Crystal; Space group; Case; expt.; Theory; Remark; Result
PtLiF6; No. 148; -; -; PW91; doubtful; near-Fermi-level density of states (DOS, window half-width ≈ 0.4 eV) 0.609 states/eV per atom
hafnium(IV) silicate; No. 14; -; -; GGA-PBE; -; theoretical minimum vertical band gap 3.078 eV
ZrS; Pmmn; Hf substituting for Zr, under +1% of biaxial strain in the (100) plane, 12.5% Hf; -; GGA-PBEsol; -; near-Fermi-level density of states (DOS, window half-width ≈ 0.4 eV) 0.604 states/eV per atom
GaInNAs; -; (11-20)-oriented film, ~7 Å thick, indexed on the ordered crystal's axes; -; HSEsol; doubtful: this k-mesh is coarse for a metal; electron affinity (EA) 4.49 eV
wurtzite ZnSe; P63mc; (10-10) surface, 13.8 Å film; bulk ZnSe (wurtzite, P63mc): band gap = 2.8 eV (0 K, direct); HSE06@PBE; -; theoretical minimum vertical band gap 2.687 eV
Al2AsSb(11-20) surface; No. 160; d_slab = 6.3 Å; -; PBE+D3; doubtful: it includes the strain energy of another functional's geometry; γ_surf 0.80 J m-2
AlIn3PAs3; No. 156; neutral indium vacancy (V_In) (site 1 of 3), 32-site supercell, all Δμ = 0 relative to the elemental phases; -; PBE+D3; doubtful: it includes the strain energy of another functional's geometry; E_form 2.75 eV
LaCuSbO; P4/nmm; (101) surface, 7.6 Å film; -; revPBE; -; near-Fermi-level density of states (DOS, window half-width ≈ 0.2 eV) 0.334 states/eV per atom
AlCu; P-6m2; (11-20) surface, 6.9 Å film; -; r²SCAN; -; γ_surf 1.22 J m-2
GaInP2; No. 38; -; -; PET-OMAD-S+D3(BJ) (machine-learned potential); -; formation energy from the elements -0.25 eV per atom
LaBi2FeO6; R3; neutral O vacancy (4-fold site), 30-atom cell, from the pure elements; -; GGA-PBEsol; -; E_form 3.46 eV
TiTaSi2(100) surface; No. 65; d_slab = 8.9 Å; -; WC; doubtful: it includes the strain energy of another functional's geometry; γ_surf 2.22 J m-2